Simulation summary

* α-cristobalite SiO₂(101) slab bearing 4.9 single silanols (≡Si-OH) per square nanometer of surface, band of the Si-O stretch of OH bonded to Si (mixed with the symmetric N-C stretch of CH3 bonded to N; the higher in wavenumber of 2 such; 2 modes per cell) at the reacting site after the step O-H* + Mo(NMe2)4 → O-Mo(NMe2)3* + HNMe2, 1.6 nm² supercell: DFT-PBEsol (remark: such values missed their lab check in r2SCAN+rVV10; the product may have lower forms) mean harmonic wavenumber weighted by IR intensity 947 cm-1